Calculated properties

Within rev-vdW-DF2, N$_2$H$_4$* on O-precovered Ru(0001), 11.8 O nm⁻² (supercell area of 1.02 nm²) is found to have a closest N(ads)–Ru(surf) contact of 2.21 Å, a N–H bond length in the adsorbate of 1.03 Å and a nitrogen–nitrogen bond length in the adsorbate of 1.45 Å.
NH$_2$ on unpassivated RuAl(110) (adsorbed as the whole molecule, 1.00 per square nanometre) was studied in rev-vdW-DF2, where its shortest bond length between an N atom of the adsorbate and an Ru atom of the surface equals 2.11 Å.
Within vdW-DF2, (3-aminopropyl)triethoxysilane adsorbed on bare RuO2(110) (coverage 0.85 per nm², intact) (remark: at best metastable, as a reacted form is lower in r2SCAN+rVV10) is found to have a shortest bond length between an N atom of the adsorbate and an Ru atom of the surface of 2.24 Å.
Within rev-vdW-DF2, SiI3N(C(CH3)(NCH3))(CH3) adsorbed on Ru/Si-terminated CsCl-type RuSi(110) (remark: a lower, chelated state may have been missed) is found to have a closest N(ads)–Ru(surf) contact of 2.31 Å, a closest I(ads)–Ru(surf) contact of 2.75 Å, a maximum C-N bond length within the adsorbate of 1.48 Å, a carbon–carbon bond length in the adsorbate of 1.51 Å, a N–Si bond length in the adsorbate of 1.75 Å and a maximum Si-I bond length within the adsorbate of 2.51 Å.